Relaxed structures from a DFT study of the solute In on the (111) surface of Co (Fm-3m); unreconstructed, with the B step (close-packed, with a triangular microfacet), on the vicinal (332) surface with terraces 11.3 Å wide, one In per 7.3 Å of step

They can include metastable forms, forms that only their symmetry keeps from distorting, and reference structures, such as a clean host or a free molecule. Many lattices were held, and may come from another functional.

A slab (80 Co and 1 In atoms, net moment 132.3 μB), relaxed in PBEsol with the first 39 atoms held:
81
Lattice="7.3446 0 0 0 11.4832 0 0 0 23.6" pbc="T T F"
Co 1.224 7.307 5.502
Co 3.672 7.307 5.502
Co 6.121 7.307 5.502
Co 0 9.395 5.871
Co 2.448 9.395 5.871
Co 4.896 9.395 5.871
Co 1.224 0 6.24
Co 3.672 0 6.24
Co 6.121 0 6.24
Co 0 2.088 6.609
Co 2.448 2.088 6.609
Co 4.896 2.088 6.609
Co 1.224 4.176 6.978
Co 3.672 4.176 6.978
Co 6.121 4.176 6.978
Co 0 6.264 7.347
Co 2.448 6.264 7.347
Co 4.896 6.264 7.347
Co 1.224 8.351 7.716
Co 3.672 8.351 7.716
Co 6.121 8.351 7.716
Co 0 10.439 8.086
Co 2.448 10.439 8.086
Co 4.896 10.439 8.086
Co 1.224 1.044 8.455
Co 3.672 1.044 8.455
Co 6.121 1.044 8.455
Co 0 3.132 8.824
Co 2.448 3.132 8.824
Co 4.896 3.132 8.824
Co 1.224 5.22 9.193
Co 3.672 5.22 9.193
Co 6.121 5.22 9.193
Co 0 7.307 9.562
Co 2.448 7.307 9.562
Co 4.896 7.307 9.562
Co 1.224 9.395 9.931
Co 3.672 9.395 9.931
Co 6.121 9.395 9.931
Co 0 11.48 10.3
Co 2.438 11.475 10.311
Co 4.906 11.475 10.311
Co 1.223 2.093 10.667
Co 3.672 2.089 10.663
Co 6.121 2.093 10.667
Co 0 4.197 11.047
Co 2.449 4.197 11.049
Co 4.896 4.197 11.049
Co 1.224 6.283 11.421
Co 3.672 6.288 11.418
Co 6.121 6.283 11.421
Co 0 8.356 11.818
Co 2.446 8.361 11.799
Co 4.898 8.361 11.799
Co 1.225 10.445 12.165
Co 3.672 10.445 12.157
Co 6.12 10.445 12.165
Co 0 1.037 12.523
Co 2.449 1.045 12.523
Co 4.896 1.045 12.523
Co 1.224 3.136 12.884
Co 3.672 3.131 12.882
Co 6.121 3.136 12.884
Co 0 5.229 13.287
Co 2.449 5.246 13.288
Co 4.896 5.246 13.288
Co 1.251 7.265 13.604
Co 3.672 7.312 13.592
Co 6.093 7.265 13.604
Co 2.492 9.41 13.952
Co 4.853 9.41 13.952
Co 1.254 0.044 14.328
Co 3.672 0.02 14.322
Co 6.09 0.044 14.328
Co 0 2.092 14.671
Co 2.451 2.085 14.673
Co 4.894 2.085 14.673
In 0 9.27 14.723
Co 1.225 4.12 14.992
Co 3.672 4.129 14.985
Co 6.12 4.12 14.992

A slab (80 Co and 1 In atoms, net moment 131.8 μB), relaxed in PBEsol with the first 39 atoms held:
81
Lattice="7.3446 0 0 0 11.4832 0 0 0 23.6" pbc="T T F"
Co 1.224 7.307 5.502
Co 3.672 7.307 5.502
Co 6.121 7.307 5.502
Co 0 9.395 5.871
Co 2.448 9.395 5.871
Co 4.896 9.395 5.871
Co 1.224 0 6.24
Co 3.672 0 6.24
Co 6.121 0 6.24
Co 0 2.088 6.609
Co 2.448 2.088 6.609
Co 4.896 2.088 6.609
Co 1.224 4.176 6.978
Co 3.672 4.176 6.978
Co 6.121 4.176 6.978
Co 0 6.264 7.347
Co 2.448 6.264 7.347
Co 4.896 6.264 7.347
Co 1.224 8.351 7.716
Co 3.672 8.351 7.716
Co 6.121 8.351 7.716
Co 0 10.439 8.086
Co 2.448 10.439 8.086
Co 4.896 10.439 8.086
Co 1.224 1.044 8.455
Co 3.672 1.044 8.455
Co 6.121 1.044 8.455
Co 0 3.132 8.824
Co 2.448 3.132 8.824
Co 4.896 3.132 8.824
Co 1.224 5.22 9.193
Co 3.672 5.22 9.193
Co 6.121 5.22 9.193
Co 0 7.307 9.562
Co 2.448 7.307 9.562
Co 4.896 7.307 9.562
Co 1.224 9.395 9.931
Co 3.672 9.395 9.931
Co 6.121 9.395 9.931
Co 0 0.007 10.293
Co 2.449 0.007 10.294
Co 4.896 0.007 10.294
Co 1.224 2.1 10.672
Co 3.672 2.105 10.671
Co 6.12 2.1 10.672
Co 0 4.176 11.028
Co 2.443 4.204 11.087
Co 4.901 4.204 11.087
Co 1.252 6.305 11.401
Co 3.672 6.28 11.445
Co 6.092 6.305 11.401
Co 0 8.357 11.803
Co 2.459 8.377 11.789
Co 4.886 8.377 11.789
Co 3.672 10.45 12.143
Co 1.223 10.444 12.153
Co 6.122 10.444 12.153
Co 0 1.037 12.518
Co 2.447 1.035 12.519
Co 4.898 1.035 12.519
Co 1.257 3.083 12.922
Co 3.672 3.126 12.915
Co 6.088 3.083 12.922
Co 2.522 5.244 13.371
Co 4.823 5.244 13.371
In 0 5.333 13.566
Co 3.672 7.357 13.6
Co 1.299 7.476 13.615
Co 6.046 7.476 13.615
Co 2.461 9.449 13.949
Co 4.883 9.449 13.949
Co 0 9.445 13.959
Co 1.219 0 14.319
Co 6.125 0 14.319
Co 3.672 11.476 14.315
Co 0 2.048 14.69
Co 2.466 2.012 14.7
Co 4.878 2.012 14.7
Co 3.672 4.027 15.063
Co 1.326 3.927 15.189
Co 6.018 3.927 15.189

A slab (80 Co and 1 In atoms, net moment 132.1 μB), relaxed in PBEsol with the first 39 atoms held:
81
Lattice="7.3446 0 0 0 11.4832 0 0 0 23.6" pbc="T T F"
Co 1.224 7.307 5.502
Co 3.672 7.307 5.502
Co 6.121 7.307 5.502
Co 0 9.395 5.871
Co 2.448 9.395 5.871
Co 4.896 9.395 5.871
Co 1.224 0 6.24
Co 3.672 0 6.24
Co 6.121 0 6.24
Co 0 2.088 6.609
Co 2.448 2.088 6.609
Co 4.896 2.088 6.609
Co 1.224 4.176 6.978
Co 3.672 4.176 6.978
Co 6.121 4.176 6.978
Co 0 6.264 7.347
Co 2.448 6.264 7.347
Co 4.896 6.264 7.347
Co 1.224 8.351 7.716
Co 3.672 8.351 7.716
Co 6.121 8.351 7.716
Co 0 10.439 8.086
Co 2.448 10.439 8.086
Co 4.896 10.439 8.086
Co 1.224 1.044 8.455
Co 3.672 1.044 8.455
Co 6.121 1.044 8.455
Co 0 3.132 8.824
Co 2.448 3.132 8.824
Co 4.896 3.132 8.824
Co 1.224 5.22 9.193
Co 3.672 5.22 9.193
Co 6.121 5.22 9.193
Co 0 7.307 9.562
Co 2.448 7.307 9.562
Co 4.896 7.307 9.562
Co 1.224 9.395 9.931
Co 3.672 9.395 9.931
Co 6.121 9.395 9.931
Co 0.003 0.005 10.296
Co 2.446 0.005 10.296
Co 4.896 0.003 10.293
Co 1.224 2.109 10.689
Co 3.671 2.094 10.666
Co 6.122 2.094 10.666
Co 0.001 4.2 11.062
Co 2.447 4.2 11.062
Co 4.896 4.193 11.054
Co 1.224 6.286 11.419
Co 3.667 6.279 11.435
Co 6.126 6.279 11.435
Co -0.001 8.356 11.812
Co 2.449 8.356 11.812
Co 4.896 8.354 11.807
Co 1.224 10.437 12.161
Co 3.672 10.437 12.162
Co 6.121 10.437 12.162
Co 0 1.038 12.53
Co 2.449 1.038 12.53
Co 4.896 1.037 12.522
Co 1.224 3.131 12.903
Co 3.677 3.124 12.879
Co 6.116 3.124 12.879
Co 4.896 5.247 13.277
Co 2.46 5.255 13.274
Co 7.333 5.255 13.274
Co 1.224 7.313 13.608
Co 3.675 7.324 13.612
Co 6.118 7.324 13.612
Co 0.002 9.405 13.956
Co 2.446 9.405 13.956
Co 4.896 9.406 13.954
Co 3.669 0 14.318
Co 6.124 0 14.318
Co 1.224 11.473 14.317
Co 2.452 2.057 14.684
Co 4.896 2.054 14.669
Co 7.341 2.057 14.684
Co 3.739 4.108 14.984
Co 6.054 4.108 14.984
In 1.224 4.351 15.513

A slab (81 Co and 1 In atoms, net moment 133.9 μB), relaxed in PBEsol with the first 39 atoms held:
82
Lattice="7.3446 0 0 0 11.4832 0 0 0 23.6" pbc="T T F"
Co 1.224 7.307 5.502
Co 3.672 7.307 5.502
Co 6.121 7.307 5.502
Co 0 9.395 5.871
Co 2.448 9.395 5.871
Co 4.896 9.395 5.871
Co 1.224 0 6.24
Co 3.672 0 6.24
Co 6.121 0 6.24
Co 0 2.088 6.609
Co 2.448 2.088 6.609
Co 4.896 2.088 6.609
Co 1.224 4.176 6.978
Co 3.672 4.176 6.978
Co 6.121 4.176 6.978
Co 0 6.264 7.347
Co 2.448 6.264 7.347
Co 4.896 6.264 7.347
Co 1.224 8.351 7.716
Co 3.672 8.351 7.716
Co 6.121 8.351 7.716
Co 0 10.439 8.086
Co 2.448 10.439 8.086
Co 4.896 10.439 8.086
Co 1.224 1.044 8.455
Co 3.672 1.044 8.455
Co 6.121 1.044 8.455
Co 0 3.132 8.824
Co 2.448 3.132 8.824
Co 4.896 3.132 8.824
Co 1.224 5.22 9.193
Co 3.672 5.22 9.193
Co 6.121 5.22 9.193
Co 0 7.307 9.562
Co 2.448 7.307 9.562
Co 4.896 7.307 9.562
Co 1.224 9.395 9.931
Co 3.672 9.395 9.931
Co 6.121 9.395 9.931
Co 0.002 0.003 10.301
Co 2.448 0.004 10.3
Co 4.895 0.003 10.301
Co 1.223 2.096 10.67
Co 3.673 2.096 10.67
Co 6.121 2.097 10.67
Co 0 4.201 11.059
Co 2.448 4.201 11.057
Co 4.897 4.201 11.059
Co 1.222 6.286 11.421
Co 3.674 6.286 11.421
Co 6.121 6.281 11.427
Co 2.448 8.366 11.802
Co 4.903 8.367 11.798
Co 7.338 8.367 11.798
Co 1.228 10.44 12.172
Co 3.669 10.44 12.172
Co 6.121 10.446 12.166
Co 0 1.037 12.531
Co 2.448 1.038 12.53
Co 4.897 1.037 12.531
Co 1.221 3.129 12.891
Co 3.675 3.129 12.891
Co 6.121 3.136 12.897
Co 0 5.241 13.302
Co 2.448 5.223 13.25
Co 4.897 5.241 13.302
Co 1.202 7.349 13.587
Co 3.694 7.349 13.587
Co 6.121 7.325 13.595
Co 2.448 9.392 13.984
Co 4.901 9.411 13.957
Co 7.34 9.411 13.957
Co 6.121 0.004 14.324
Co 1.226 11.482 14.322
Co 3.67 11.482 14.322
Co 0.001 2.074 14.682
Co 2.448 2.071 14.684
Co 4.895 2.074 14.682
Co 1.219 4.106 15.02
Co 3.677 4.106 15.02
Co 6.121 4.107 15.01
In 2.448 6.397 15.716

A slab (81 Co and 1 In atoms, net moment 134.1 μB), relaxed in PBEsol with the first 39 atoms held:
82
Lattice="7.3446 0 0 0 11.4832 0 0 0 23.6" pbc="T T F"
Co 1.224 7.307 5.502
Co 3.672 7.307 5.502
Co 6.121 7.307 5.502
Co 0 9.395 5.871
Co 2.448 9.395 5.871
Co 4.896 9.395 5.871
Co 1.224 0 6.24
Co 3.672 0 6.24
Co 6.121 0 6.24
Co 0 2.088 6.609
Co 2.448 2.088 6.609
Co 4.896 2.088 6.609
Co 1.224 4.176 6.978
Co 3.672 4.176 6.978
Co 6.121 4.176 6.978
Co 0 6.264 7.347
Co 2.448 6.264 7.347
Co 4.896 6.264 7.347
Co 1.224 8.351 7.716
Co 3.672 8.351 7.716
Co 6.121 8.351 7.716
Co 0 10.439 8.086
Co 2.448 10.439 8.086
Co 4.896 10.439 8.086
Co 1.224 1.044 8.455
Co 3.672 1.044 8.455
Co 6.121 1.044 8.455
Co 0 3.132 8.824
Co 2.448 3.132 8.824
Co 4.896 3.132 8.824
Co 1.224 5.22 9.193
Co 3.672 5.22 9.193
Co 6.121 5.22 9.193
Co 0 7.307 9.562
Co 2.448 7.307 9.562
Co 4.896 7.307 9.562
Co 1.224 9.395 9.931
Co 3.672 9.395 9.931
Co 6.121 9.395 9.931
Co 0 0.004 10.294
Co 2.448 0.004 10.294
Co 4.896 0.004 10.302
Co 1.224 2.097 10.669
Co 3.673 2.094 10.67
Co 6.12 2.094 10.67
Co 0 4.2 11.057
Co 2.448 4.2 11.057
Co 4.896 4.199 11.057
Co 1.224 6.281 11.438
Co 3.673 6.279 11.431
Co 6.12 6.279 11.431
Co 0 8.352 11.804
Co 2.448 8.352 11.804
Co 4.896 8.355 11.807
Co 1.224 10.442 12.154
Co 3.676 10.443 12.158
Co 6.117 10.443 12.158
Co 2.452 1.041 12.525
Co 4.896 1.035 12.54
Co 7.341 1.041 12.525
Co 1.224 3.136 12.895
Co 3.674 3.137 12.895
Co 6.119 3.137 12.895
Co 0 5.249 13.303
Co 2.448 5.249 13.303
Co 4.896 5.246 13.302
Co 1.224 7.329 13.628
Co 3.671 7.322 13.608
Co 6.122 7.322 13.608
Co 2.465 9.402 13.943
Co 7.327 9.402 13.943
Co 4.896 9.41 13.952
Co 1.224 0.019 14.312
Co 3.667 11.477 14.333
Co 6.126 11.477 14.333
Co 0 2.069 14.68
Co 2.449 2.069 14.68
Co 4.896 2.07 14.683
Co 1.224 4.112 14.994
Co 3.673 4.112 14.995
Co 6.12 4.112 14.995
In 1.224 9.716 16.266

A slab (81 Co and 1 In atoms, net moment 134.1 μB), relaxed in PBEsol with the first 39 atoms held:
82
Lattice="7.3446 0 0 0 11.4832 0 0 0 23.6" pbc="T T F"
Co 1.224 7.307 5.502
Co 3.672 7.307 5.502
Co 6.121 7.307 5.502
Co 0 9.395 5.871
Co 2.448 9.395 5.871
Co 4.896 9.395 5.871
Co 1.224 0 6.24
Co 3.672 0 6.24
Co 6.121 0 6.24
Co 0 2.088 6.609
Co 2.448 2.088 6.609
Co 4.896 2.088 6.609
Co 1.224 4.176 6.978
Co 3.672 4.176 6.978
Co 6.121 4.176 6.978
Co 0 6.264 7.347
Co 2.448 6.264 7.347
Co 4.896 6.264 7.347
Co 1.224 8.351 7.716
Co 3.672 8.351 7.716
Co 6.121 8.351 7.716
Co 0 10.439 8.086
Co 2.448 10.439 8.086
Co 4.896 10.439 8.086
Co 1.224 1.044 8.455
Co 3.672 1.044 8.455
Co 6.121 1.044 8.455
Co 0 3.132 8.824
Co 2.448 3.132 8.824
Co 4.896 3.132 8.824
Co 1.224 5.22 9.193
Co 3.672 5.22 9.193
Co 6.121 5.22 9.193
Co 0 7.307 9.562
Co 2.448 7.307 9.562
Co 4.896 7.307 9.562
Co 1.224 9.395 9.931
Co 3.672 9.395 9.931
Co 6.121 9.395 9.931
Co 0 0.004 10.295
Co 2.449 0.004 10.3
Co 4.896 0.004 10.3
Co 1.224 2.097 10.669
Co 3.672 2.097 10.667
Co 6.121 2.097 10.669
Co 0 4.201 11.057
Co 2.447 4.197 11.057
Co 4.898 4.197 11.057
Co 1.226 6.281 11.433
Co 3.672 6.279 11.431
Co 6.119 6.281 11.433
Co 0 8.354 11.807
Co 2.449 8.355 11.807
Co 4.896 8.355 11.807
Co 1.229 10.438 12.154
Co 3.672 10.437 12.165
Co 6.116 10.438 12.154
Co 0 1.044 12.522
Co 2.451 1.039 12.526
Co 4.894 1.039 12.526
Co 1.224 3.137 12.896
Co 3.672 3.137 12.897
Co 6.12 3.137 12.896
Co 0 5.249 13.303
Co 2.449 5.248 13.303
Co 4.896 5.248 13.303
Co 1.223 7.323 13.613
Co 3.672 7.327 13.603
Co 6.121 7.323 13.613
Co 0 9.396 13.944
Co 2.443 9.409 13.96
Co 4.902 9.409 13.96
Co 1.237 0.008 14.314
Co 3.672 0 14.323
Co 6.107 0.008 14.314
Co 0 2.063 14.685
Co 2.448 2.07 14.683
Co 4.896 2.07 14.683
Co 1.223 4.111 14.995
Co 3.672 4.114 14.996
Co 6.121 4.111 14.995
In 0 10.402 16.388
